Computed values

Within HSE06 on r2SCAN geometries, an O atom (bonded to 4 Ga at 1.91 to 2.28 Å) in glassy Ga₂O₃ (no defects, quench #6) (remark: such values missed their lab check; a learned potential made the glass) is found to have a ¹⁷O quadrupole coupling C_Q (eQV_zz/h) of 3.98 MHz.
Within r²SCAN, the carbon vacancy at the pure-edge Lomer dislocation in C (carbon) (space group Fd3̄m, cubic) (Burgers vector 1/2⟨110⟩, line along ⟨110⟩, glide plane (001), core structure: 5/7 ring, one defect per 10.1 Å of line) (remark: the crystal between the cell's cores is strongly sheared) is found to have a lowest-energy site to core center distance (q = -1) of 1.6 Å and a percentage excess in Voronoi volume, in the pristine core, at its preferred site in charge state -1 of 29.4 %.
the reaction NbCl5* → NbCl4* + Cl* on Si-terminated NbSi2(10-12) precovered with 3.3 N(CH3)2 per nm² (1.53 nm² cell) was studied in r2SCAN+rVV10//rev-vdW-DF2 (remark: the same calculation in rev-vdW-DF2 missed its lab check on clean surfaces' barriers; the layer rearranges into a higher form than its reference, and a lower one may exist; the saddle has no imaginary mode on a rigid slab; the surface itself rearranges; the search may have missed a lower arrangement of the layer), where its transition-state energy relative to the adsorbed reactant equals 0.18 eV.
the reaction Ru(acac)2(CO)₂* → Ru(acac)(CO)₂* + acac* on Ru(101̄5) precovered with 5.9 CO per nm² (1.69 nm² cell, acac: acetylacetonate) was studied in harmonic transition-state theory on optB88-vdW//rev-vdW-DF2 (remark: the same calculation in rev-vdW-DF2 missed its lab check on clean surfaces' barriers; any barrier to entering the layer is left out; DFT didn't follow the whole path; may be too fast, as any rise to the separated fragments isn't counted), where its log10(reaction probability per collision from the gas) at 300 °C, site blocking by the layer ignored equals 0.0.